Calculated properties

1. Sr2ZrAlO6 (Fm-3m), neutral zirconium-on-strontium antisite defect (Zr_Sr), 30-atom cell, from the pure elements: PBEsol formation energy -3.6 eV
2. Sr8In2P (P-1), neutral strontium vacancy (V_Sr) (7-fold site), 33-atom cell, from the pure elements: r²SCAN formation energy 1.6 eV
3. Ta5C2N3 (P-6m2), neutral tantalum vacancy (V_Ta) (next to 3 C and 3 N), 40-atom cell, from the pure elements: r²SCAN formation energy 3.8 eV
4. Mn3CuSn2S8 (R3m), neutral Mn-on-Sn antisite (6-fold site), 28-atom cell, from the pure elements: PBEsol formation energy -0.5 eV
5. SrRh2O6 (P-31m), neutral oxygen vacancy (V_O), 27-atom cell, from the pure elements: r²SCAN+D3(BJ)-ATM formation energy 2.0 eV
6. CdZn6O7 (C2), neutral H interstitial, 28-atom cell, from the pure elements: SevenNet-0+D3(BJ) (machine-learned potential) formation energy 0.5 eV
7. Hf2TaNb3C6 (P-3m1), neutral carbon vacancy (V_C) (next to 6 Nb), 48-atom cell, from the pure elements: PBEsol (remark: doubtful) formation energy 0.2 eV
8. CaPtSn (P31m), neutral carbon interstitial defect (C_i), 27-atom cell, from the pure elements: HSE06 (remark: doubtful: it includes the strain energy of another functional's geometry) formation energy 2.8 eV
9. Nb8CN3 (P-3m1), neutral carbon vacancy (V_C), 48-atom cell, from the pure elements: PBEsol formation energy 3.0 eV
10. VMnGa (I4mm), neutral vanadium vacancy (Vac_V), 27-atom cell, from the pure elements: HSE06 (remark: doubtful: it includes the strain energy of another functional's geometry) formation energy 1.8 eV
11. Sc3Ir2Cu (P4/mmm), neutral iridium-on-scandium antisite defect (Ir_Sc) (14-fold site), 24-atom cell, from the pure elements: PBEsol formation energy 1.6 eV
12. Sc2PAs (R-3m), neutral Li interstitial, 28-atom cell, from the pure elements: PET-OMAD-S (machine-learned potential) formation energy 0.5 eV
13. Y2RhPt5 (Pbam), neutral platinum vacancy (V_Pt) (site 1 of 3), 32-atom cell, from the pure elements: r²SCAN formation energy 1.7 eV
14. Si8CGe7 (Pmm2), neutral silicon vacancy (V_Si) (site 2 of 6), 32-atom cell, from the pure elements: r²SCAN+D3(BJ)-ATM+SOC (remark: doubtful: it includes the strain energy of another functional's geometry) formation energy 2.6 eV
15. UIr2Si2 (I4/mmm), neutral uranium vacancy (V_U), 30-atom cell, from the pure elements: r²SCAN (remark: doubtful: it includes the strain energy of another functional's geometry) formation energy 3.4 eV
16. monoclinic V6C5 (C2/m), neutral C vacancy (site 3 of 3), 33-atom cell, C-rich: r²SCAN formation energy 1.6 eV
17. Y3Ni2Zn (P4/mmm), neutral nickel vacancy (V_Ni), 24-atom cell, from the pure elements: r²SCAN formation energy 1.0 eV
18. CaLa2CoBi (P4/mmm), neutral lanthanum vacancy (V_La), 30-atom cell, from the pure elements: PBEsol formation energy 1.7 eV
19. Ba3PbSn2O9 (P-3m1), neutral barium vacancy (V_Ba) (site 2 of 2), 30-atom cell, from the pure elements: PBEsol formation energy 9.4 eV
20. KBe4As3 (P4/mmm), neutral As vacancy (8-fold site), 32-atom cell, from the pure elements: PBEsol (remark: doubtful) formation energy 2.8 eV
21. In4AlPAs4 (Cm), neutral aluminum-on-indium antisite defect (Al_In) (site 4 of 4), 30-atom cell, from the pure elements: PBEsol formation energy -0.4 eV
22. ZrRu6P4 (P-6m2), neutral phosphorus-on-ruthenium antisite defect (P_Ru) (4-fold site), 33-atom cell, from the pure elements: PBEsol formation energy 2.8 eV
23. InAl3As4 (P3m1), neutral aluminum vacancy (V_Al) (site 3 of 3), 32-atom cell, from the pure elements: LDA (remark: doubtful: it includes the strain energy of another functional's geometry) formation energy 4.0 eV
24. LaAg2O4 (I4_1/a), neutral helium interstitial defect (He_i), 28-atom cell, from the pure elements: MS0 (remark: doubtful: it includes the strain energy of another functional's geometry) formation energy 2.1 eV